ordered inverse spinel Zn2SnO4 (P4122, no. 91), Sr substitutional on Sn (SrSn) | DD-RSH-CAM (remark: this charge state isn't settled) | Δr(Sr) from the lattice site, q = 0: 0.14 Å